Within DD-PBE0 + transition-state theory with r2SCAN prefactors, an H-occupied O vacancy in amorphous In-Sn oxide with In:Sn = 5:1 (avg. over sites) (remark: a learned potential made the glass; not checked against measurements; in r2SCAN it would probably ionise first at most sites) is found to have a log10 of the lowest-barrier hop's rate per second (charge +1, H moves among the metals, at 100 °C) of -9.3, a log10 of the lowest-barrier hop's rate per second (charge +1, H moves among the metals, at 250 °C) of -2.8 and a log10 of the lowest-barrier hop's rate per second (charge +1, H moves among the metals, at 400 °C) of 0.7.

Within HSE06 (relaxed in HSE06) + transition-state theory with r2SCAN prefactors, O interstitial in amorphous In-Zn-O (In:Zn = 2:1) (avg. over sites) (remark: a learned potential made the glass; not checked against measurements; it may sooner change its charge at most sites; a lower hop is often missed) is found to have a log10 of the lowest-barrier hop's rate per second (charge -2, the spare oxide ion moves on, at 100 °C) of 0.2, a log10 of the lowest-barrier hop's rate per second (charge -2, the spare oxide ion moves on, at 250 °C) of 3.9 and a log10 of the lowest-barrier hop's rate per second (charge -2, the spare oxide ion moves on, at 400 °C) of 5.9.

oxygen interstitial in melt-quenched amorphous InGaZnO4 (3 K/ps) (avg. over sites) was studied in HSE06 + transition-state theory with r2SCAN prefactors (remark: a learned potential made the glass; not checked against measurements; it may sooner change its charge at most sites; a lower hop is often missed), where its log10 of the lowest-barrier hop's rate per second (charge 0, the O-O bond passes to another pair of O, at 100 °C) equals -4.6, its log10 of the lowest-barrier hop's rate per second (charge 0, the O-O bond passes to another pair of O, at 250 °C) equals 0.5 and its log10 of the lowest-barrier hop's rate per second (charge 0, the O-O bond passes to another pair of O, at 400 °C) equals 3.3.

Within HISS + transition-state theory with r2SCAN prefactors, O interstitial in amorphous Ga-Zn-O (Ga:Zn = 1:5) (avg. over sites) (remark: a learned potential made the glass; not checked against measurements; it may sooner change its charge at some sites; a lower hop is often missed) is found to have a log10 of the lowest-barrier hop's rate per second (charge -2, the spare oxide ion moves on, at 100 °C) of 1.3, a log10 of the lowest-barrier hop's rate per second (charge -2, the spare oxide ion moves on, at 250 °C) of 4.8 and a log10 of the lowest-barrier hop's rate per second (charge -2, the spare oxide ion moves on, at 400 °C) of 6.7.

a-InGaZnO (In:Ga:Zn = 1:4:1) with one O atom replaced by Cl (avg. over sites) was studied in r2SCAN + transition-state theory (remark: a learned potential made the glass; not checked against measurements; a lower hop is often missed; one hop doesn't show how mobile it is), where its log10 of the lowest-barrier hop's rate per second (charge +1, Cl moves to another place, at 100 °C) equals -10.7, its log10 of the lowest-barrier hop's rate per second (charge +1, Cl moves to another place, at 250 °C) equals -3.9 and its log10 of the lowest-barrier hop's rate per second (charge +1, Cl moves to another place, at 400 °C) equals -0.1.

H interstitial in 2:1:3 (In:Ga:Zn) amorphous In-Ga-Zn oxide (avg. over sites) was studied in r2SCAN + transition-state theory (remark: a learned potential made the glass; not checked against measurements; leaves out hops that are too fast for the theory, which lowers the mean), where its log10 of the lowest-barrier hop's rate per second (charge +1, the proton moves to another O, at 250 °C) equals 8.4 and its log10 of the lowest-barrier hop's rate per second (charge +1, the proton moves to another O, at 400 °C) equals 9.4.

O interstitial in 1:3:6 (In:Ga:Zn) amorphous In-Ga-Zn oxide (avg. over sites) was studied in HSE06 + transition-state theory with r2SCAN prefactors (remark: a learned potential made the glass; not checked against measurements; it may sooner change its charge at some sites; a lower hop is often missed), where its log10 of the lowest-barrier hop's rate per second (charge -2, the spare oxide ion moves on, at 100 °C) equals 2.3, its log10 of the lowest-barrier hop's rate per second (charge -2, the spare oxide ion moves on, at 250 °C) equals 5.3 and its log10 of the lowest-barrier hop's rate per second (charge -2, the spare oxide ion moves on, at 400 °C) equals 7.0.

Within HISS + transition-state theory with r2SCAN prefactors, F interstitial in amorphous In-Ga-O (In:Ga = 3:1) (avg. over sites) (remark: a learned potential made the glass; not checked against measurements; a lower hop is often missed; one hop doesn't show how mobile it is) is found to have a log10 of the lowest-barrier hop's rate per second (charge -1, F moves to another place, at 100 °C) of -0.7, a log10 of the lowest-barrier hop's rate per second (charge -1, F moves to another place, at 250 °C) of 3.2 and a log10 of the lowest-barrier hop's rate per second (charge -1, F moves to another place, at 400 °C) of 5.3.